{"formula": "Cl7Na3Tc", "sg": "Cm", "xc": "r²SCAN+rVV10", "AFM ordering temperature (T_N) [K]": 9.1, "molecular-field ordering temperature [K]": 13, "paramagnetic Curie–Weiss temperature [K]": -13, "width of the magnon spectrum [meV]": 2.2, "maximum magnon velocity [km s⁻¹]": 1.4, "magnon velocity (minimum) [km s⁻¹]": 1.1}
{"formula": "Zn4B6O12S", "sg": "I-43m", "xc": "r²SCAN", "B quadrupolar coupling magnitude [MHz]": 0.137, "highest ν_NQR(B) [MHz]": 0.069, "V_zz(O) [×10²¹ V/m²]": -9.61, "quadrupole asymmetry parameter for oxygen": 0.82, "O quadrupolar coupling magnitude [MHz]": 5.95, "highest ν_NQR(O) [MHz]": 1.62}